| compound | space group | case | theory | remark | result |
|---|---|---|---|---|---|
| amorphous In-Ga-Zn-O (In:Ga:Zn = 3:2:1) | - | Ga atom (bonded to 4 O; 3.49 Å from the defect) at interstitial H (charge -1; as H on metal; nearest metals Ga at 1.6 Å, Ga at 2.9 Å, In at 3.0 Å, Zn at 3.5 Å and Ga at 3.5 Å) | r²SCAN | not checked against measurements; a learned potential made the glass; usually not the lowest form at this charge; without the cell's charged background, about 0.2 eV higher per unit of positive charge; with the core hole its sign may differ | Ga 1s binding energy shift in the initial-state approximation, relative to the Ga mean in the pristine film -0.10 eV; initial-state Ga 1s core-level binding energy shift relative to the same atom in the defect-free structure -0.10 eV |
| S diffusion along the coincidence interface of Ir(111) with N-terminated wurtzite AlN(000-1) | - | matched at 4:3 surface cells, rotated by 30°, AlN strained by 1% and 1% | PBEsol | the same calculation in r2SCAN missed its lab check; an idealized interface | Q ∥ [-101] (incl. any defect formation) 1.78 eV; Q ∥ [1-21] (incl. any defect formation) 1.78 eV; activation energy in the easiest direction minus the bulk value -1.23 eV; activation energy of the triple product sδD_gb minus that of bulk diffusion (easiest direction) -3.84 eV |
| Co | Fm-3m, cubic | self-supporting film (orientation (110), thickness 1.1 nm), 9-atomic-layer-thick film | RPBE on rescaled PBEsol geometries | this method missed its lab check on elements' work functions | Φ 4.24 eV |
| a-InGaZnO₄ cooled at a rate of 3 × 10¹² K/s | - | mean spectrum of 8 random O atoms, defect-free, melt-quenched sample 6, broadened by 1 eV, energy scale aligned to the experimental peak of ZnO | r2SCAN with a full core hole | not checked against measurements; a learned potential made the glass | O K-edge peak absorption cross section (single peak) 0.93 Mb |
| a single Zn adatom at an A step (with a square microfacet) of Os(0001) | - | - | transition-state theory on RPBE with r2SCAN+rVV10's prefactor | the same calculation in r2SCAN+rVV10 missed its lab check on barriers; only a scale, as the barrier is under 3 kT | Γ_hop per path on the terrace at 25 °C 1.4e+11 s⁻¹; Γ_hop per path on the terrace at 100 °C 2.4e+11 s⁻¹; Γ_hop per path on the terrace at 250 °C 4.4e+11 s⁻¹; Γ_hop per path on the terrace at 400 °C 6.1e+11 s⁻¹ |
| gas-phase dissociative electron attachment e⁻ + TaCl3(OiPr)2 → TaCl3(OiPr)⁻ + OiPr | - | - | B2GP-PLYP-D3(BJ)//ωB97X-D3(BJ) | not checked against measurements | E_th (thermochemical, 0 K) 3.14 eV |
| AlN (hexagonal, P63mc) with 2.78% B occupancy on the Al site (1.3×10²¹ cm⁻³) | - | neutral dopants in a periodic supercell, undoped r2SCAN lattice parameters, without SOC | LAK on r2SCAN geometries | not checked against measurements | ΔE_V on doping (host-core aligned) 0.068 eV; spectral weight retained by the valence band edge 98 %; projection of the VBM state onto B 0.3 %; ΔE_C on doping (host-core aligned) -0.077 eV; unfolded spectral weight of the conduction band minimum 93 %; B contribution to the conduction band minimum 2.7 % |
| clean c-TaN(100) with a distorted structure | - | N atom (in C6H18N3Sn; bonded to 2 C and Sn) of reacted Sn(NMe2)4 (split into C6H18N3Sn (on Ta) and C2H6N (on Ta)), θ = 0.65 nm⁻² | r2SCAN on r2SCAN+rVV10 geometries | the thin slab distorts; the surface is metastable, as it has a lower form; other products may be lower; the hole is probably overscreened in this small cell | final-state partial charge on N from Bader analysis, including the charge of the core hole -1.19 e; Bader electrons gained by the adsorbate upon core-hole creation (overestimates the charge transfer) 0.59 |
| a-InZnO (In:Zn = 2:1) | - | O atom (bonded to 2 In and 1 Zn; 3.30 Å from the defect) at an O vacancy holding one H (charge -1; as H on metal; the missing O was bonded to 3 In and 1 Zn; nearest metals In at 1.8 Å, In at 2.3 Å, Zn at 2.7 Å, In at 3.7 Å and In at 3.8 Å) | r²SCAN | such values missed their lab check; a learned potential made the glass; it may ionize in a larger cell; metals trap two of the electrons, and in HSE06 such forms are almost never as stable as charge +1 | C_Q (e²qQ/h) of ¹⁷O 4.10 MHz; asymmetry parameter of the nuclear quadrupole interaction 0.76 |
| H-terminated AlN(0001) apart from the reaction site | - | reaction H2(g) + C2H5* → H* + C2H6(g) (exchange with a surface group; the molecule's H atom bonds to the surface group's C atom, and the rest of the molecule stays on the surface) at a surface Al atom, 75% H coverage of the top-layer atoms, H bonded to a neighbouring Al, lateral cell area 1.00 nm² | ωB97M-V//r2SCAN+rVV10 | not checked against measurements | ΔE_rxn from the separated reactants to the separated products 0.33 eV; overall reaction energy at the best site found, separated reactants to separated products 0.18 eV |
| In dangling bond (backed by two P and one O) with Ge in place of the In near the interface of Al2O3 on In-terminated InP(001) | - | depth 0.4 Å in InP from interface 1, upper cation-terminated InP(001)/Al₂O₃ interface | r²SCAN | one site in one model; shallow levels aren't counted | lowest-energy charge state over the entire InP bandgap 0.00 e |
| C_i near the interface of nitrided SiO₂ with polar-face 4H-SiC | - | 5.6 Å into the amorphous SiO2 from interface 1, the Si face, (0001), of 4H-SiC against nitrided SiO2, bonded to 1 O + 1 Si at charge +2, bonded to 1 O + 2 Si at charge -1 | HSE06 | one site in one model; one charge is only metastable; includes a wider rearrangement of the stack; this method missed its lab check | (0/-1) charge transition level above the a-SiO₂ VBM 5.69 eV; (0/-1) charge transition level below the CBM of amorphous SiO₂ 1.78 eV |
| amorphous In-Ga-Zn oxide (In:Ga:Zn = 2:3:1) | - | O atom (bonded to 2 In and 1 Zn; 3.01 Å from the defect) at an O vacancy holding one H (charge +1; as H on metal; the missing O was bonded to 1 In, 2 Ga and 1 Zn; nearest metals Ga at 1.8 Å, Zn at 2.2 Å, In at 2.4 Å, Ga at 3.1 Å and Zn at 3.5 Å) | r²SCAN | such values missed their lab check; a learned potential made the glass; includes a lasting rearrangement of the glass | C_Q (e²qQ/h) of ¹⁷O 5.25 MHz; asymmetry parameter of the nuclear quadrupole interaction 0.51 |
| a Ge dangling bond (backed by three Ge) with B in place of the Ge near the interface of HfO2 on Ge(001) | - | 0.6 Å into the Ge from interface 2, the lower (001) face of Ge against HfO2 | TASK | one site in one model; shallow levels aren't counted | q(E_F = E_VBM), Ge 0.00 e; equilibrium defect charge for the Fermi level at E_C of Ge -1 e |
| Si(110) with all other surface sites terminated by H | - | reaction SnH3* + H* → SnH2* + H2(g) (elimination from an adsorbed fragment; the group's H leaves with the other site's H) at two bonded surface atoms (Si-SnH3 and Si-H), lateral cell size 1.25 nm² | r2SCAN+rVV10 | the path's product lies well above the lowest | Δμ_z per cell (z outward, surface after the step minus surface before, any gaseous product removed) 0.19 e Å |
| P-4m2 phase of Si₃Ge with manganese substituted for 2.08% of its silicon atoms (7.5×10²⁰ dopants per cm³) | - | ordered alloy, periodic neutral dopants, site beside 2 Si and 2 Ge, undoped r2SCAN lattice, site symmetry mm2, no SOC | HSE06 on r2SCAN geometries | not checked against measurements; another form is close in energy, and other methods may prefer it; its carriers are neither clearly free nor bound; the valence band edge is ill-defined | ε̄_d(min) − E_V of the Mn d level in the conduction band, minority spin 2.55 eV; bottom of the minority-spin Mn d level in the conduction band above the valence band edge 1.85 eV; top of the minority-spin-channel Mn d band inside the conduction band, referenced to the VBM 3.29 eV; occupancy of the minority-spin Mn d resonance in the conduction band 0.0 %; share on Mn of the minority-spin Mn d level in the conduction band 36 % |
| clean (110)-oriented GaAs surface | - | reaction Ga(CH3)3(g) → Ga(CH3)2* + CH3* (dissociative adsorption; Ga(CH3)2 goes to the N atom and CH3 to the Ga atom) at two bonded surface atoms (bare Ga and bare N), lateral cell area of 1.35 nm² | r2SCAN+rVV10 | the adsorbed state is at another site | ΔZPE_ads before reaction 0.03 eV |
| near-interface H interstitial in the o-HfO₂(100)/a-SiO₂ stack | - | 1.8 Å into the amorphous SiO2 from interface 1, bonded to 1 O at charge +1, bonded to 1 Si at charge -1, Fermi level at the VBM of orthorhombic HfO2, against H2 molecules | HISS | one site in one model; the H stays a proton, with its electrons on the stack's own atoms; not checked against measurements | formation energy of the 0 charge state 1.78 eV |
| HfZrO4 | Pc | Au on Hf's site, net spin 1 μB at charge -2 and 0 μB at charge -3 | DD-r2SCAN | it has rearranged away from the named sites; one vibration describes it poorly; the host also self-traps holes; such values missed their lab check | emission bandwidth at 0 K for hole capture by a center of charge -3 0.39 eV |
| SiCO glass without hydrogen (carbon content 9 at.%, represented by Si₄₂C₁₀O₆₄) | - | reaction Si-C + HCl → Si-Cl + H-C of one molecule with one Si-C bond, for one 1.88 Å bond taken because it yields a low product, the attacked Si being bonded to 3 O and 1 C and the leaving C to 4 Si, with angles of 108°, 110° and 128° to that bond | r2SCAN on r2SCAN+rVV10 geometries | barely checked against measurements; the glass is a bond-switching model; other bonds change too; probably about 0.2 eV too low, to judge by coupled cluster on molecules; the highest of 2 saddles | relative TS energy ΔE_TS (w.r.t. the gas-phase reactant and guest-free glass) 3.14 eV; energy barrier relative to the most stable pre-reaction complex at the bond 3.35 eV |
| bare monoclinic-phase HfO₂ (001) substrate | - | surface Hf atom (bonded to 4 O, and to C of the adsorbate; 0.9 Å below the adsorbate-free surface's top heavy atom) beside intact adsorbed SiMe3(NHSiMe3), θ = 0.95 nm⁻² | r2SCAN ΔSCF on r2SCAN+rVV10 geometries | its lab check passed, but had no case like this; the surface is metastable, as it has a lower form; its calibration, in a metal, may not carry over; at best metastable, as a reacted form is lower; a bond of the surface opens; less sure for a transition metal in a compound | Hf 4f7/2 core ionization energy (relative to the vacuum level of the surface with no adsorbate, calibrated using one experimental peak) 22.36 eV |
| fluorinated bixbyite Y2O3(111), with 9.3 F per nm² | - | etch step *YF3 + *O + HF(g) + H2O(g) → *YF3-F + *O-H + H2O(g) (HF splitting its H-F bond over YF3 and O, with H2O as the proton's relay), 1.94 nm² cell | r2SCAN+rVV10 | not checked against measurements; a better way to the gas may need less; the surface has many forms, and lower ones may exist | energy required to desorb the volatile reaction product 0.88 eV |
| zinc-blende CdTe | - | substitutional Ge impurity at the Cd site (GeCd), μ_tot(q = +2) = 0 μB, μ_tot(q = +1) = 1 μB | DD-r2SCAN + one-dimensional multiphonon theory with HSE06 coupling | other routes probably dominate; depends on where the coupling is taken; such values missed their lab check badly, and real capture can be far faster | direct NMP hole capture cross section, 300 K, charge state +1 6.2e-20 cm² |
| ordered In₀.₅Al₀.₅P | P-4m2, tetragonal | substitutional Pb impurity at the In site (PbIn) | HSE06 | this method missed its lab check | maximum stable charge state 1 e; lowest stable charge state -1 e |
| clean (1-102) facet of α-phase Al₂O₃ | - | ordered monolayer of the phosphonic acid C18H39O3P (R-PO(OH)2 → RPO3H* + H*, R = octadecyl, H* on a surface anion) | optB88-vdW on rev-vdW-DF2 geometries | this kind of calculation missed its lab check; at one density or more, protons moved, so the layer isn't quite the equation's product | most favorable packing density by energy per molecule (2.74 or 4.11) 4.11 molecules/nm² |
| Nb | Im-3m | Ir on Nb's site at the 1/2⟨111⟩ edge dislocation, Burgers vector 1/2⟨111⟩, line along ⟨112⟩, glide plane (110), one defect per 8.0 Å of line | PBEsol | the same calculation in r2SCAN missed its lab check in other metals | dislocation binding energy E_b (E_b > 0 means attraction) 0.04 eV |
| ordered Mg₀.₁₂₅Zn₀.₈₇₅Se | F-43m, cubic | P in an interstitial position (Pᵢ), ordered alloy, elemental reference states for all atomic chemical potentials | HSE06 | a lower state may be missing; not checked against measurements | formation energy for E_F in the middle of the band gap 3.29 eV; energetically most favorable charge state, Fermi level halfway between VBM and CBM 1 e; formation energy E_f of the defect with charge +1 for a Fermi level at the top of the valence band 2.04 eV; formation energy E_f of the defect with charge 0 for a Fermi level at the top of the valence band 3.45 eV; formation energy E_f of the defect with charge -1 for a Fermi level at the top of the valence band 5.11 eV |
| Si3N4 on the polar faces of Al0.25Ga0.75N | - | N vacancy (charge +3; 1.2 Å into the amorphous Si3N4 from the interface at the metal face (0001) of Al0.25Ga0.75N; nearest its centre are Si at 2.1 Å, Ga at 2.3 Å and N at 2.5 Å) in a stack | PBEsol on HSE06 geometries | atoms' shifts narrowly missed their lab check; one small model of the interface | initial-state Si 2p BE shift due to the defect for the atom with the higher of 2 distinct values 3.3 Å from its center 1.45 eV; defect-induced N 1s core-level binding-energy shift without final-state effects, for an individual atom 3.5 Å from the defect centre 0.81 eV; defect-induced Ga 2p core-level binding-energy shift without final-state effects, for an individual atom 3.6 Å from the defect centre 1.16 eV |
| amorphous In-Ga oxide (In:Ga = 2:1) | - | In atom (with a share of the trapped electrons; neighbours O at 2.07, 2.16, 2.33 and 2.63 Å; nearest metal In at 2.94 Å; 2.13 Å from the defect) at interstitial H (charge -1; as a hydroxyl; nearest metals In at 2.1 Å, In at 2.4 Å, In at 2.4 Å, In at 2.7 Å and In at 2.8 Å) | r2SCAN ΔSCF | not checked against measurements; a learned potential made the glass; the structure isn't a minimum in HSE06; it may ionize in a larger cell; metals trap two of the electrons, and in HSE06 such forms are almost never as stable as charge +1; without the cell's charged background, about 0.2 eV higher per unit of positive charge | In 3d XPS binding energy shift vs. the mean over In atoms in the defect-free film -0.58 eV |
| a-InZnO (In:Zn = 5:1) | - | O atom (bonded to 2 In and 2 Zn; 3.25 Å from the defect) at an O vacancy (charge +2; the missing O was bonded to 2 In and 2 Zn; nearest metals Zn at 2.3 Å, In at 2.4 Å, In at 2.4 Å, Zn at 2.7 Å and In at 3.8 Å) | r²SCAN | such values missed their lab check; a learned potential made the glass | C_Q (e²qQ/h) of ¹⁷O 1.34 MHz; asymmetry parameter of the nuclear quadrupole interaction 0.71 |
| amorphous In-Ga-Zn oxide (In:Ga:Zn = 4:1:1) | - | O atom (bonded to 3 In and 1 Zn; 3.12 Å from the defect) at an O vacancy (charge +2; the missing O was bonded to 3 In and 2 Zn; nearest metals In at 2.3 Å, Zn at 2.5 Å, In at 2.5 Å, Zn at 2.5 Å and In at 2.6 Å) | LAK on r2SCAN geometries | such values missed their lab check; a learned potential made the glass; includes a lasting rearrangement of the glass | C_Q (e²qQ/h) of ¹⁷O 1.82 MHz |
| initially bare W(110), then modified (added H: 14.2 per nm²) | - | recoil ejection of H from the surface, kick along the outward normal to the H atom, which has 3 H-W bonds to the surface and is outermost, 0.85 nm² cell at 0 K | r2SCAN molecular dynamics | not checked against measurements | est. post-escape outward K.E. of H (recoil energy 3.294 eV) 0.08 eV; est. post-escape outward K.E. of H (recoil energy 4.682 eV) 1.51 eV |